Calculated properties

MoRuAu (Fmm2)
functional: LDA
near-Fermi-level density of states (DOS, window half-width ≈ 0.4 eV): 0.803 states/eV per atom

TiMo3S2Se6 (P3m1, trigonal)
functional: vdW-DF3-opt1
near-Fermi-level density of states (DOS, window half-width ≈ 0.4 eV): 0.158 states/eV per atom

Zr4CuPdAs6 (I-42m, tetragonal)
functional: HISS
near-Fermi-level density of states (DOS, window half-width ≈ 0.4 eV): 0.280 states/eV per atom

MnCo2Al3 (Cmmm, orthorhombic)
functional: r2SCAN
remark: not the ground state
near-Fermi-level density of states (DOS, window half-width ≈ 0.4 eV): 0.422 states/eV per atom
highest Γ-point phonon frequency of the simulation cell: 414.7 cm^-1
maximum spin magnetic moment on a single atom: 3.230 μ_B